NiRh₂ intermetallic (I4/mmm, tetragonal)
functional: DFT (PBEsol)
formation energy from the elements: 0.05 eV per atom

MnNi₂ intermetallic (Fd-3m, cubic)
functional: PET-OMat-S (machine-learned potential)
remark: not the ground state
bulk elastic modulus: 139 GPa

Ga₃PSb₂ (Imm2, orthorhombic)
functional: PBE0-1/3+SOC
calculated E_g (direct): 1.946 eV

SAt (P-1), on the lattice of SeAt
functional: BEEF-vdW
remark: without LO-TO splitting
highest phonon wavenumber at q = 0 (without LO–TO splitting): 422 cm^-1

Mg₃RhGa₂ intermetallic (Immm, orthorhombic), +1% uniaxial strain parallel to [100]
functional: mTASK
calculated band gap E_g: 0.00 eV

SrB₂C₂ (P4/mbm, tetragonal)
functional: SCAN
calculated band gap E_g: 0.00 eV

strontium vanadium fluoride SrVF₆ (R-3m, rhombohedral)
functional: r2SCAN meta-GGA
magnetic moment: 0.12 μ_B/atom

Ta₂VC₂Si (I4mm, tetragonal)
functional: HSE06 hybrid DFT
volume: 12.8 A^3/atom